* tetragonal GaY₃MgSi in I4/mmm, No. 139: DFT (PBEsol) enthalpy of formation -0.44 eV/atom